Calculated properties

When Hf on Al's site at the top of the slip by [001] on (110) in RuAl [Pm-3m] is calculated with r2SCAN (remark: this method probably overstates the magnetism), the magnetic moment of Hf (on the site nearest the fault plane) is 0.02 μB and the magnetic moment of Hf (far from the fault) is 0.00 μB.